DFT results

[r²SCAN+rVV10 with HSE06 band edges] BaAl2Te4 in P4/nbm, I on Te's site, in the growth that favours it most (remark: further charges may be stable): ΔH_f (E_F = E_VBM + E_g/2) = 0.57 eV
[r²SCAN with HSE06 band edges] Ti2Sm2O5S2 in I4/mmm, #139, antisite titanium on the samarium sublattice (remark: further charges may be stable): full width at half maximum of the emission band at 300 K for hole capture at charge 0 = 0.43 eV
[r2SCAN meta-GGA] AlAs in F-43m, Ag migration by the interstitial mechanism, zinc-blende, charge +1: 3D migration energy barrier E_m = 0.30 eV
[r²SCAN with HSE06 band edges] Sr2Zr3O8 (strontium zirconium oxide) in C2/m, #12, praseodymium-on-strontium substitution, under the most favorable growth conditions for the defect (remark: further charges may be stable): formation energy E_f of the defect with charge +1 for a Fermi level at the top of the valence band = -4.69 eV, formation energy E_f of the defect with charge 0 for a Fermi level at the top of the valence band = 0.17 eV
[PBE0] beta-Si3N4, phosphorus–silicon complex (P(Si)–Si(N)) (remark: some electrons of P_Si–Si_N(-4) may be the host's own; P_Si–Si_N(-4) may not be converged; P_Si–Si_N can rearrange into a lower defect; the host may rearrange around P_Si–Si_N(-4); some electrons of P_Si(-3) may be the host's own): E_b for (P(Si)–Si(N))⁻⁴ from P(Si)⁻³ + Si(N)⁻¹ (> 0 is attractive) = 2.66 eV
[r2SCAN meta-GGA] βII-ZnLi2SiO4, (010) surface plane, outermost layer Li2O2, subsurface ZnSiO, from the bulk band edges: electron affinity = 1.73 eV
[HSE06 hybrid DFT] Sr3SiO in Pnma, Li on Sr's site, site 8d at 0.22 0.03 0.72: acceptor level (0/-1) above E_v = 0.00 eV, acceptor level (0/-1) below E_c = 0.70 eV
[HSE06 hybrid DFT] LaYO2(O2) in Cm, (010) surface, ending in LaYO2(O2) over LaYO2(O2), from the bulk band edges: E_vac − E_VBM = 5.46 eV
[r2SCAN meta-GGA] YF3 (yttrium fluoride) in Pnma, #62, interstitial calcium (Ca(i)) diffusion, orthorhombic, doubly positive: energy barrier for migration along [0 1 0] = 0.88 eV, three-dimensional diffusion barrier (upper limit) = 1.85 eV
[r2SCAN meta-GGA] intermetallic Cu7Ag in Pmmm, #47, (001) surface plane, outermost layer Ag, subsurface Cu: work function = 4.26 eV
[r2SCAN meta-GGA] GdRh3B2 (gadolinium rhodium boride) in P6/mmm, #191, (0001) surface plane, outermost layer a half layer of Rh, subsurface GdB2: work function = 4.03 eV
[r2SCAN meta-GGA] EuSi6 in Cmcm, (110) surface, ending in 2 Si over 2 Si and Eu: work function = 3.95 eV
[r²SCAN with HSE06 band edges] Bi3In4S10 (bismuth indium sulfide) in P-1, #2, bromine-on-sulfur substitution, 2i, frac. coords. 0.37 0.52 0.9, growth conditions minimizing the defect's E_form: ΔH_f (E_F = E_VBM + E_g/2) = 0.28 eV
[r²SCAN with HSE06 band edges] AgPtO2 (silver platinum oxide) in P2/m, #10, vacant oxygen site, site 2m at 0.27 0 0.37, in equilibrium with the phases into which the crystal would decompose: ΔH_f (E_F = E_VBM + E_g/2) = 1.27 eV
[r2SCAN meta-GGA] Bi2Sr2O2Se3 in C2/m, #12, (010) surface plane, outermost layer Se (out of Bi2Sr2O2Se3), subsurface Sr2Bi2O2Se2 (out of Bi2Sr2O2Se3) and Bi2Sr2O2Se3, from the bulk band edges: E_vac − E_VBM = 5.12 eV
[r2SCAN meta-GGA] Ba2ScGaO5 (barium scandium gallium oxide) in Imma, #74, (121) surface plane, outermost layer O, subsurface 2 Ba, from the bulk band edges: E_vac − E_VBM = 4.16 eV